Calculated properties

tetragonal strontium titanate, Hg_Ti center, charge -1, spin 1/2, about C1 symmetry by DD-PBE0 on HSE06 geometries (remark: this charge is never the stable one; some of the distortion may be the host's own) -> total spin-up minus spin-down population of the Hg atoms 0.27 electrons, total spin-up minus spin-down population of the O atoms 0.70 electrons, total spin-up minus spin-down population of the Sr atoms -0.01 electrons, total spin-up minus spin-down population of the Ti atoms 0.04 electrons